First-principles data

Mn1 Os3 Zr2 (R-3m, no. 166) / r²SCAN / mean Bader basin volume (Zr): 13.4 Å³ / mean Bader basin volume (Mn): 11.6 Å³ / mean Bader basin volume (Os): 20.1 Å³
Ag2 Sn1 Te4 Tl2 (Fmm2, no. 42) / r2SCAN+rVV10 / mean Bader basin volume (Tl): 30.0 Å³ / mean Bader basin volume (Ag): 21.2 Å³ / mean Bader basin volume (Sn): 23.5 Å³ / mean Bader basin volume (Te): 37.5 Å³
TaNbSe4 (C2/m) / r2SCAN+rVV10 / mean Bader basin volume (Ta): 13.5 Å³ / mean Bader basin volume (Nb): 13.4 Å³ / mean Bader basin volume (Se): 26.4 Å³
Bi2 Cl9 Cs2 Rb1 (P321, no. 150) / r2SCAN+rVV10 / mean Bader basin volume (Cs): 38.9 Å³ / mean Bader basin volume (Rb): 31.6 Å³ / mean Bader basin volume (Bi): 19.9 Å³ / mean Bader basin volume (Cl): 34.3 Å³